Formula	Space group	Case	Functional	Remark	Surface energy per unit area [J/m²]
(010)-oriented monoclinic MgMnS2 surface	Cm, monoclinic	slab thickness = 5.5 Å	PBE	not the ground state	0.61
CuGaSeTe	Cc	(010) surface, 4.2 Å film	MACE-MPA-0 (machine-learned potential)	-	0.29
(11-20)-oriented trigonal MgCdZn2S4 surface	P3m1, trigonal	slab thickness = 4.0 Å	PET-MAD-S 1.6 (machine-learned potential)	-	0.42
GeTiO4	Cmmm	(100) surface, 9.7 Å film	PET-OMAD-S (machine-learned potential)	-	0.76